Calculated properties

compound, system, method, remark, "infrared intensity (per cell, summed over both in-plane directions) [km/mol]"
Si(001)-2×1 with all other surface sites capped by H, "band of the antisymmetric deformation of SiH3 bonded to Ge (2 modes per cell) at the reacting site after the step SiH3Cl(g) → SiH3* + Cl* (at the two atoms of one dimer (bare Ge and bare Ge)), lateral cell size 2.4 nm²", PBEsol, "not checked against measurements; the product may have lower forms; rough, from few k-points", 92